Calculated properties

With DD-RSH-CAM, we obtain for magnesium at an interstitial site (Mgᵢ) in orthorhombic antimony(III) selenide (remark: a further charge may be stable; a lower state may be missing; this method missed its lab check) a highest stable charge of 2 e.

Calculations on tin replacing aluminum (Sn_Al) in Ga₇AlAs₈ (F4̄3m) (an ordered alloy) with DD-RSH-CAM (remark: this method missed its lab check) yield a highest stable charge of 1 e and a lowest stable charge of 0.00 e.

Calculations on bismuth substituting for aluminum in GaAl3P4 (P-43m) (an ordered alloy) with DFT-HSE06 yield a highest stable charge of 2 e and a lowest stable charge of 0.00 e.

With r2SCAN with HSE06 band edges, we obtain for Mo on Al's site in rhombohedral LaAlO3 (R-3c) a highest stable charge of 3 e and a lowest stable charge of -1 e.

Calculations on Mg on Ga's site in GaAlSb2 (P-4m2) (an ordered alloy) with r2SCAN+rVV10 with HSE06 band edges (remark: this method missed its lab check) yield a highest stable charge of 0.00 e and a lowest stable charge of -1 e.

Calculations on Be on Zr's site in ZrSiO4 (I41/amd) with r2SCAN with HSE06 band edges (remark: a further charge may be stable) yield a highest stable charge of 2 e and a lowest stable charge of -2 e.

With DFT-HSE06, we obtain for silicon at an interstitial site (Siᵢ) in InAl₃P₄ (P4̄3m) (an ordered alloy) (remark: a lower state may be missing; the guest may have taken a host atom's site; a further charge may be stable; this method missed its lab check) a highest stable charge of 4 e.

Calculations on Cr on Ge's site in Ge4Se3S (P-1) (an ordered alloy, on the 2i site with 1 S + 2 Se neighbours at a mean 2.53 Å) with DFT-HSE06 (remark: this method missed its lab check) yield a highest stable charge of 0.00 e and a lowest stable charge of -1 e.

Calculations on platinum at an interstitial site (Ptᵢ) in zircon-type hafnium orthosilicate with DD-RSH-CAM (remark: a further charge may be stable; a lower state may be missing; this method missed its lab check) yield a highest stable charge of 4 e and a lowest stable charge of -4 e.

With DD-RSH-CAM, we obtain for potassium at an interstitial site (Kᵢ) in rocksalt lead sulphide (remark: a lower state may be missing; this method missed its lab check) a highest stable charge of 1 e and a lowest stable charge of 0.00 e.

Calculations on platinum at an interstitial site (Ptᵢ) in tungstic oxide (P2₁/c) with r2SCAN with HSE06 band edges (remark: a lower state may be missing; a further charge may be stable; the carriers may be the host's own; a charge may not be stable) yield a highest stable charge of 6 e.

With DD-RSH-CAM, we obtain for cadmium replacing arsenic (Cd_As) in alpha-arsenic(III) telluride (on the 4i site with 6 Te neighbours at a mean 2.87 Å) (remark: this method missed its lab check) a highest stable charge of 0.00 e and a lowest stable charge of -1 e.